Computed values

r²SCAN+rVV10 gives cubic N2O4 (Im-3) an energy above hull (E_hull) of 0.0 meV atom⁻¹, a cohesive energy per atom of 3.73 eV per atom and a mass per unit volume of 2.09 g/cm^3. When it is measured, the density is 1.979 g/cm³ (solid, 78 K).

r²SCAN gives rhombohedral Rb4IO6 (R-3c) a magnetic moment on the oxygen atom of 0.15 μB.

r²SCAN+rVV10 predicts that tetragonal AuSmSb2 (P4/nmm) (remark: metallic, and in good metals electrons carry most of the heat) has a r²SCAN Wiedemann-Franz electronic thermal conductivity κ_el at room temperature of 26 W m-1 K-1, a bulk-to-shear modulus ratio of 2.44, a longitudinal elastic wave velocity (v_l) of 3.52 km/s, a speed of sound (transverse waves) of 1.81 km/s, a Debye velocity of 2.03 km/s, a T_Debye of 208 K and a minimum lattice thermal conductivity κ_min of 0.47 W m-1 K-1.

r²SCAN+rVV10 predicts that tetragonal CuLaSb2 (P4/nmm) has an antimony 5s occupation number per atom of 1.6, a DOS-weighted average of E − E_F over occupied Sb 5s states of -9.37 eV, an antimony 5p occupation number per atom of 3.6 and a DOS-weighted average of E − E_F over occupied Sb 5p states of -2.78 eV.

r²SCAN+rVV10 gives orthorhombic Cu2BaSb4 (Fddd) an antimony 5p occupation number per atom of 3.8 and a DOS-weighted average of E − E_F over occupied Sb 5p states of -3.25 eV.

r²SCAN predicts that orthorhombic ZrMg2Sc4 (Cmmm) has a nearest-neighbour Mg–Mg distance of 3.10 Å, a nearest-neighbour Sc–Sc distance of 3.22 Å and a nearest-neighbour Zr–Zr distance of 3.22 Å.

r²SCAN+rVV10 predicts that Y5PtSb2 (Pnma) has a bulk modulus B of 69 GPa.

r²SCAN+U predicts that Ba2FeCmO6 (Fm-3m) has an unscreened plasma energy of the conduction electrons of 2.22 eV, an energy of the lowest plasmon mode of 1.01 eV, a transparency window width above the plasmon energy of 0.00 eV, a −ε′/ε″ (633 nm) of 0.19, a solar-weighted absorptance of an optically thick sample of 67 % and a visible light transmittance of a 10 nm film of 82 %.

r²SCAN predicts that tetragonal SnGaRh2La (P4/nmm) has a wavelength of the dip in reflectivity of 700 nm and a reflectance at the dip minimum of 46 %.

r²SCAN gives cubic GaPdNiMn (F-43m) a DOS at E_F of 0.57 per eV per atom.

r²SCAN predicts that RbK3Mg2Sn2 (Pm) has a nearest-neighbour Mg–Sn distance of 2.78 Å, a nearest-neighbour K–Sn distance of 3.77 Å, a nearest-neighbour K–K distance of 3.79 Å and a nearest-neighbour Rb–K distance of 3.80 Å.

r²SCAN+rVV10 gives CaLaCuTeS2 (Cmcm) a band gap pressure coefficient of 18.4 meV/GPa, a calculated volume deformation potential of the band gap a_V of -0.77 eV, a calculated V(∂E_g^dir/∂V) of -0.77 eV and a bulk modulus (K) of 42.1 GPa.

r²SCAN predicts that ZrTi2Pd4P4 (Pm) has an avg. Bader vol. (Zr) of 12.9 Å³, an avg. Bader vol. (Ti) of 10.1 Å³, an avg. Bader vol. (Pd) of 17.0 Å³ and an avg. Bader vol. (P) of 18.2 Å³.

r²SCAN+rVV10 predicts that tetragonal Cd4CsAs3 (P4/mmm) has a CBM effective mass of 0.16 m_0.

r²SCAN gives Pb2FePaO8 (Cmmm) a CBM effective mass of 0.64 m_0.

r²SCAN+rVV10 gives trigonal SnLiAsF6 (P3) an arsenic 4p occupation number per atom of 1.3, an occupied As 4p band center relative to the valence band maximum of -5.35 eV, a fluorine 2p occupation number per atom of 5.6 and an occupied F 2p band center relative to the valence band maximum of -4.16 eV.